Calculated properties

Crystal	Space group	Case	Method	V/N [Å³/atom]
GaCu2Zr	Fm-3m, cubic	-0.75% uniaxial strain along [111]	r2SCAN+rVV10+SOC	15
Hg2Cd3Se5	R3m, rhombohedral	-	PBEsol	28
NiAs-type IrSb	-	-	MS1	19
SiGe	I212121, orthorhombic	-	r2SCAN	21